Computed values

1. adsorbate-free Mo (110) facet, surface Mo atom (bonded to 10 Mo, and to 2 O and Ru of the adsorbate; 0.2 Å above the adsorbate-free surface's top heavy atom) beside reacted RuO4 (split into ORu (on Mo) and 3 × O (on Mo)), at a coverage of 0.89/nm²: RPBE ΔSCF on r2SCAN+rVV10 geometries (remark: its lab check passed, but had no case like this; other products may be lower) Mo 3d5/2 core-electron binding energy (CEBE) from EF on a scale anchored to one measured line 228.17 eV, Mo 3d5/2 CLS relative to the substrate component 0.27 eV